Calculated properties

With r2SCAN meta-GGA, we obtain for tetragonal YZrAl [#129] a cell volume per atom of 25.0 Å^3/atom.